DFT results

| crystal | space group | case | functional | result |
|---|---|---|---|---|
| InAl2B2As5 | P1, No. 1 | ordered, space group Cm, 37% unlike pairs | HSE06 | lattice parameter a 3.769 angstrom; b 5.372 angstrom; cell length c 10.24 angstrom; density 4.775 g/cc; average nearest-neighbor distance ⟨dNN⟩ 2.234 angstrom |
| ZrSnS2Se2 | P3m1, No. 156 | (0001) plane strained biaxially by +2.4% | r²SCAN+D3(BJ) | lattice parameter a 3.824 angstrom; cell length c 11.90 angstrom; density 4.760 g/cc; average nearest-neighbor distance ⟨dNN⟩ 2.638 angstrom; shortest S nearest-neighbour distance 2.584 angstrom; longest S bond length in the first coordination shell 2.622 angstrom |
| SiP2O6F2 | P-3, No. 147 | (0001) plane strained biaxially by -1.5% | HSE06+D3 | lattice parameter a 4.678 angstrom; cell length c 6.678 angstrom; density 2.939 g/cc; average nearest-neighbor distance ⟨dNN⟩ 1.530 angstrom; shortest Si nearest-neighbour distance 1.755 angstrom; longest Si bond length in the first coordination shell 1.755 angstrom |
| Cu4Al | P213, No. 198 | - | r2SCAN | lattice parameter a 6.250 angstrom; density 7.648 g/cc; average nearest-neighbor distance ⟨dNN⟩ 2.448 angstrom; shortest Al nearest-neighbour distance 2.358 angstrom; longest Al bond length in the first coordination shell 2.648 angstrom |